Simulation summary

* decomposition of adsorbed Mo(CO)6 to adsorbed Mo(CO)5 and adsorbed CO on Mo(321) with 10.8 preadsorbed O atoms per nm², cell cross-section 1.67 nm^2: harmonic transition-state theory on r2SCAN+rVV10//rev-vdW-DF2 (remark: the same calculation in rev-vdW-DF2 missed its lab check on clean surfaces' barriers; an adsorbed state may be short-lived; the layer rearranges into a higher form than its reference, and a lower one may exist; may be too fast, as any rise to the separated fragments isn't counted) log10 of the forward rate constant in s⁻¹ (200 °C) 10.0, log10 of the forward rate constant in s⁻¹ (300 °C) 9.7, log10 of the forward rate constant in s⁻¹ (400 °C) 9.5
* the reaction H2O* → OH* + H* on Ru(0001) precovered with 2.0 CH2CHCHCH2 per nm², 1.02 nm² cell: harmonic transition-state theory on rev-vdW-DF2 (remark: this method missed its lab check on clean surfaces' barriers) log10 of the forward rate constant in s⁻¹ (200 °C) 7.7, log10 of the forward rate constant in s⁻¹ (300 °C) 8.6, log10 of the forward rate constant in s⁻¹ (400 °C) 9.1, log10 of the backward rate constant in s⁻¹ (300 °C, per site at unit coverages) 3.4
* SiF2N(CH3)2* dissociating to N(CH3)2* + SiF2* on Si/Ti-terminated C54 TiSi2(131) in the a < b < c axis convention: harmonic transition-state theory on rev-vdW-DF2 (remark: this method missed its lab check on barriers) log10 of the forward rate constant in s⁻¹ (200 °C) 8.2, log10 of the forward rate constant in s⁻¹ (300 °C) 9.1, log10 of the forward rate constant in s⁻¹ (400 °C) 9.8, log10 of the backward rate constant in s⁻¹ (300 °C, per site at unit coverages) 9.2
* the reaction SiHF2* → SiHF* + F* on Si-terminated Mo5Si3(110): harmonic transition-state theory on rev-vdW-DF2 (remark: this method missed its lab check on barriers) log10 of the forward rate constant in s⁻¹ (200 °C) 1.6, log10 of the forward rate constant in s⁻¹ (300 °C) 3.6, log10 of the forward rate constant in s⁻¹ (400 °C) 5.0, log10 of the backward rate constant in s⁻¹ (300 °C, per site at unit coverages) 8.7
* the reaction NiCp2* → Ni(Cp)* + (Cp)* on Ni/Si-terminated NiSi(111) precovered with 1.3 (Cp) per nm², 1.54 nm² cell: harmonic transition-state theory on r2SCAN+rVV10//rev-vdW-DF2 (remark: the same calculation in rev-vdW-DF2 missed its lab check on clean surfaces' barriers; the saddle is mainly another motion than the bond's breaking; may be too fast, as any rise to the separated fragments isn't counted) log10 of the forward rate constant in s⁻¹ (200 °C) 2.9, log10 of the forward rate constant in s⁻¹ (300 °C) 4.9, log10 of the forward rate constant in s⁻¹ (400 °C) 6.3
* transfer of one oxygen atom from HCHO* to the surface, leaving CH2*, on Rh(111) initially covered with 1.9 Cp rings/nm², cell cross-section 1.57 nm^2: harmonic transition-state theory on RPBE//rev-vdW-DF2 log10 of the forward rate constant in s⁻¹ (200 °C) 1.9, log10 of the forward rate constant in s⁻¹ (300 °C) 3.9, log10 of the forward rate constant in s⁻¹ (400 °C) 5.3, log10 of the backward rate constant in s⁻¹ (300 °C, per site at unit coverages) 1.7
* reaction CH3CH2I* → CH2CH2I* + H* on Ir(111) precovered with 1.9 hfac per nm², 1.61 nm² cell, hfac: hexafluoroacetylacetonate: harmonic transition-state theory on optB88-vdW//rev-vdW-DF2 (remark: the same calculation in rev-vdW-DF2 missed its lab check on clean surfaces' barriers) log10 of the forward rate constant in s⁻¹ (200 °C) 3.8, log10 of the forward rate constant in s⁻¹ (300 °C) 5.2, log10 of the forward rate constant in s⁻¹ (400 °C) 6.3, log10 of the backward rate constant in s⁻¹ (300 °C, per site at unit coverages) 6.3
* surface decomposition of NH3* to NH2* + H* on the Al termination of NiAl(100): harmonic transition-state theory on r2SCAN+rVV10//rev-vdW-DF2 (remark: the same calculation in rev-vdW-DF2 missed its lab check on barriers) log10 of the forward rate constant in s⁻¹ (200 °C) 4.2, log10 of the forward rate constant in s⁻¹ (300 °C) 5.6, log10 of the forward rate constant in s⁻¹ (400 °C) 6.6, log10 of the backward rate constant in s⁻¹ (300 °C, per site at unit coverages) -3.7, log10 of the reaction probability per collision from the gas (300 °C) 0.0
* SiHCl3* → SiHCl2* + Cl* on F-precovered, Si-terminated tetragonal MoSi2(112) (14.5 F/nm²), cell cross-section 1.24 nm^2: harmonic transition-state theory on RPBE//rev-vdW-DF2 (remark: the surface itself rearranges; the layer has a lower arrangement that the search missed; the layer rearranges into a higher form than its reference, and a lower one may exist; may include a further rebuilding of the surface; the reactant is unbound in this method, so this means little) log10 of the forward rate constant in s⁻¹ (200 °C) -32.0, log10 of the forward rate constant in s⁻¹ (300 °C) -24.4, log10 of the forward rate constant in s⁻¹ (400 °C) -19.0
* the reaction SiH3CH3* → CH3* + SiH3* on Co/Si-terminated CoSi(100) precovered with 4.3 PF3 per nm², 1.17 nm² cell: harmonic transition-state theory on optB88-vdW//rev-vdW-DF2 (remark: the same calculation in rev-vdW-DF2 missed its lab check on clean surfaces' barriers) log10 of the forward rate constant in s⁻¹ (200 °C) -3.5, log10 of the forward rate constant in s⁻¹ (300 °C) -0.8, log10 of the forward rate constant in s⁻¹ (400 °C) 1.1, log10 of the backward rate constant in s⁻¹ (300 °C, per site at unit coverages) 2.2, log10 of the reaction probability per collision from the gas (300 °C, if the layer doesn't block it) -7.7
* reaction SiH3Cl* → SiH2Cl* + H* on Si-terminated IrSi(011) (axes b < a < c) precovered with 2.5 CH2CHCH2 per nm², cell cross-section 1.57 nm^2: harmonic transition-state theory on optB88-vdW//rev-vdW-DF2 (remark: the same calculation in rev-vdW-DF2 missed its lab check on clean surfaces' barriers; the layer rearranges into a higher form than its reference, and a lower one may exist; DFT didn't follow the whole path) log10 of the forward rate constant in s⁻¹ (200 °C) 6.7, log10 of the forward rate constant in s⁻¹ (300 °C) 7.5, log10 of the forward rate constant in s⁻¹ (400 °C) 8.0, log10 of the backward rate constant in s⁻¹ (300 °C, per site at unit coverages) -7.3, log10 of the reaction probability per collision from the gas (300 °C, if the layer doesn't block it) -4.5
* elementary step RuO4* → RuO3* + O* on RuSi(110) (CsCl structure, Ru/Si termination) precovered with 14.4 Si nm⁻², cell cross-section 0.97 nm^2: harmonic transition-state theory on RPBE//rev-vdW-DF2 (remark: the surface itself rearranges; the layer rearranges into a higher form than its reference, and a lower one may exist; it may split as it lands; the barrier may be far too high, as the top wasn't joined to the reactant; no saddle, as the path falls straight to the products; may be too fast, as any rise to the separated fragments isn't counted; further bonds break past the saddle) log10 of the forward rate constant in s⁻¹ (200 °C) 7.6, log10 of the forward rate constant in s⁻¹ (300 °C) 8.5, log10 of the forward rate constant in s⁻¹ (400 °C) 9.1
* reaction Al(CH3)2(Cp)* → Al(CH3)(Cp)* + CH3* on Al-terminated θ-CuAl2(001): harmonic transition-state theory on r2SCAN+rVV10//rev-vdW-DF2 (remark: the same calculation in rev-vdW-DF2 missed its lab check on barriers; an adsorbate's ring lies on the surface, and has nearly left its metal) log10 of the forward rate constant in s⁻¹ (200 °C) 11.1, log10 of the forward rate constant in s⁻¹ (300 °C) 11.5, log10 of the forward rate constant in s⁻¹ (400 °C) 11.7
* CHC(O)CCHCHC(ads) → CCHCHCCO(ads) + CH(ads) on Pt(111): harmonic transition-state theory on RPBE//rev-vdW-DF2 log10 of the forward rate constant in s⁻¹ (200 °C) 3.7, log10 of the forward rate constant in s⁻¹ (300 °C) 5.4, log10 of the forward rate constant in s⁻¹ (400 °C) 6.6, log10 of the backward rate constant in s⁻¹ (300 °C, per site at unit coverages) -1.3
* CH3C(CH2)(CH3)N(ads) → CH3C(CH2)CH3(ads) + N(ads) on Si-terminated Mo3Si(110) at an N precoverage of 14.8 nm⁻², cell cross-section 1.35 nm^2: harmonic transition-state theory on optB88-vdW//rev-vdW-DF2 (remark: the same calculation in rev-vdW-DF2 missed its lab check on clean surfaces' barriers; the surface itself rearranges; the layer rearranges into a lower form than its reference; the layer has a lower arrangement that the search missed; counts from the reactant's rearranged layer; the top may be too high, as its layer is in a higher form than the reactant's; may include a further rebuilding of the surface; no saddle, and the path may rise further) log10 of the forward rate constant in s⁻¹ (200 °C) -3.7, log10 of the forward rate constant in s⁻¹ (300 °C) -0.6, log10 of the forward rate constant in s⁻¹ (400 °C) 1.6, log10 of the backward rate constant in s⁻¹ (300 °C, per site at unit coverages) 10.9
* step NH2* + O* → NH* + OH* on the η2-CuAl(001) surface terminated by Al/Cu (setting b < c < a): harmonic transition-state theory on RPBE//rev-vdW-DF2 log10 of the forward rate constant in s⁻¹ (200 °C, per site at unit coverages) 1.9, log10 of the forward rate constant in s⁻¹ (300 °C, per site at unit coverages) 3.7, log10 of the forward rate constant in s⁻¹ (400 °C, per site at unit coverages) 5.1, log10 of the backward rate constant in s⁻¹ (300 °C, per site at unit coverages) 9.4